Within HSE06, Ag incorporated on the Zn sublattice adjacent to N incorporated on the O sublattice (Ag_Zn–N_O) in wurtzite ZnO (charge +3, spin 1/2, about Cs symmetry, nucleus: Zn with 4 O at 1.91 to 2.00 Å, 4.39 Å from the atom with the most spin, mean of 2 alike) is found to have a CQ(⁶⁷Zn) of -14.5 MHz, an asymmetry parameter of the electric-field-gradient (EFG) tensor of 0.37, a Voronoi spin population of the atom of -0.001 electrons, a local s-channel spin population (PAW-sphere projection) of 0.001 electrons, an integrated p spin density inside the atomic PAW sphere of 0.001 electrons and a d-orbital spin population in the atom's PAW sphere of -0.001 electrons. Within r²SCAN, Mg incorporated on the Si sublattice adjacent to a C interstitial (Mg_Si–Cᵢ) in 4H-SiC (4H polytype, charge +1, Cs symmetry, local vibrational mode: the 3rd highest of 8, mostly of atoms other than the defect's C and Mg) (remark: may lie within the host's longitudinal optical band) is found to have a squared amplitude of the normalized mass-weighted eigenvector on a C atom 1.89 Å from the defect Mg of 0.66 and a squared amplitude of the normalized mass-weighted eigenvector on a Si atom close to the defect of 0.07. Ge–H bond cleavage by H2O in the Ge(GeH₃)(SiH₃)₂–H cluster model of SiGe in aqueous solution (direct pathway with no adduct intermediate, in pure water, 3 extra water molecules treated explicitly) was studied in PBE0-D3(BJ)/SMD//B3LYP-D4 (remark: this method missed its lab check; the change with temperature is unreliable; ωB97M-V's barriers for Ge and SiGe are far above those from measured etch rates), where its log10 of the Eyring rate constant per bond (s⁻¹) in pure water at 80 °C equals -15.6 and its log10 of the Eyring rate constant per bond (s⁻¹) in pure water at 160 °C equals -11.6. A C atom (in C4H10GaO; bonded to 3 H and C; one of 2 alike) of the adsorbed product of the step O-GaEt2* + N2O → O-GaEt(OEt)* + N2 (earlier: GaEt3 binds at O-H and loses Et as C2H6) on hydroxylated β-Ga2O3(010), with 5.8 terminal OH and 5.8 bridging OH per nm² (coverage 0.73 per nm²) was studied in r²SCAN on r²SCAN+rVV10 geometries (remark: the product may have lower forms), where its ground-state Bader charge of C equals 0.02 e, its Bader charge on core-ionised C, counting the hole's positive charge equals -1.13 e, its Bader electrons gained by the adsorbate upon core-hole creation (overestimates the charge transfer) equals 0.14 and its full span of initial-state C 1s XPS shifts within the set of like atoms (highest − lowest) equals 0.22 eV.